With r²SCAN, we obtain for the (110) surface plane of tetragonal La3Cu (P4/mmm, No. 123) (thickness t = 12.8 Å) an avg. NN distance rNN of 3.105 Å, a vertical distance between the film's topmost and bottommost nuclei of 10.54 Å and a shortest interatomic distance d_min of 2.962 Å.
With r²SCAN, we obtain for the (10-10) surface of AuBi2Sb (R-3m) (11.2 Å film) an avg. NN distance rNN of 2.875 Å, a vertical distance between the film's topmost and bottommost nuclei of 10.24 Å and a shortest interatomic distance d_min of 2.788 Å.
Calculations on the (110) surface plane of tetragonal CoPt5Cu4 (P4/mmm, No. 123) (thickness t = 7.7 Å) with GGA-PBEsol yield an avg. NN distance rNN of 2.570 Å, a vertical distance between the film's topmost and bottommost nuclei of 5.726 Å and a shortest interatomic distance d_min of 2.510 Å.
Calculations on the (100) surface of MgAgCu2 (I4/mmm) (7.7 Å film) with r²SCAN yield an avg. NN distance rNN of 2.627 Å, a vertical distance between the film's topmost and bottommost nuclei of 6.111 Å and a shortest interatomic distance d_min of 2.582 Å.